DFT results

| Compound | Theory | Remark | Valence band discontinuity ΔE_v (positive if higher in the film) [eV] |
|---|---|---|---|
| P63/m Si3N4(0001) on P63mc ZnS(0001)A [4H polytype] | r²SCAN+rVV10 with HSE06 band edges | this method missed its lab check | 1.03 |